A surface Pt atom (bonded to 9 Pt, and to C of the adsorbate; 0.2 Å above the adsorbate-free surface's top heavy atom; one of 2 alike) beside the adsorbed product of the step Et* → CH2=CH2* + H* (earlier: Et is adsorbed alone) on uncovered (111) face of platinum (adsorption density 0.94 nm⁻²) was studied in r2SCAN on r2SCAN+rVV10 geometries (remark: the program warned about the relaxation's electronic state; the product may have lower forms), where its ground-state QTAIM charge of Pt equals 0.05 e and its Bader charge on core-ionised Pt, counting the hole's positive charge equals 0.09 e.